{"compound": "hydroxylated monoclinic HfO2(-111), with 2.3 terminal OH and 2.3 bridging OH per nm²", "system": "surface Hf atom (bonded to 6 O, and to Cl of the adsorbate; 1.8 Å below the adsorbate-free surface's top heavy atom; one of 3 alike) beside reacted HfCl4 (split into Cl3Hf (on Hf and O) and Cl (on Hf)), coverage 0.76 per nm²", "method": "r²SCAN ΔSCF on r²SCAN+rVV10 geometries", "remark": "its lab check passed, but had no case like this; its calibration, in a metal, may not carry over; other products may be lower; less sure for a transition metal in a compound", "Hf 4f7/2 core ionization energy (relative to the vacuum level of the surface with no adsorbate, calibrated using one experimental peak) [eV]": 21.43}